With a mean-field microkinetic model on rev-vdW-DF2 (worse than guessing on published processes), we obtain for thermal atomic layer deposition of rhodium on the Rh(111) surface from Rh(Me-amd)(CO)₂ and H₂O (doses: 10 Pa for 2 s then 100 Pa for 10 s, with 5 s purges, Me-amd: N,N'-dimethylacetamidinate) (remark: this model missed its lab check; the model has no sink for the precursor's carbon, so any that stays limits growth; no growth of Rh, with solid C favoured; that may be false, as this functional puts deposition too far uphill) a net areal density of Rh atoms added per cycle at 200 °C of 0.0070 atoms/nm².